Simulation summary

We ran r2SCAN on Zr2AuGa3 (R-3m) (+2.4% biaxial strain in the (11-20) plane, other dimensions held) (remark: doubtful) and found that its strain energy is 18.58 meV atom⁻¹.